At the DFT-PBEsol level, tetragonal BGa$_4$P$_5$ [I-4m2] shows a mean electron effective mass of 0.32 electron masses.

At the DFT-r2SCAN level, cubic AsCaNa [F-43m] shows a volume of 28 Å³ per atom.